optB88-vdW gives a thin film exposing the (110) face of HfPtNiIn intermetallic (about 9 Å thick, with gallium in place of the outermost indium) a calculated bandgap energy of 0.0 eV.
HSE12 predicts that the (100) face of strontium oxide SrO$_{3}$ (space group Aea2, #41) (17.6 Å thick film) has a calculated bandgap energy of 4.8 eV.
SOGGA predicts that the (001) face of Au$_{8}$ZnAl$_{2}$ intermetallic (space group P$\bar{1}$, #2) (19.8 Å thick film) has a calculated bandgap energy of 0.0 eV.
LDA predicts that HfTi$_{2}$PtAu$_{2}$Al$_{3}$ (space group Amm2, #38) has a calculated bandgap energy of 0.0 eV.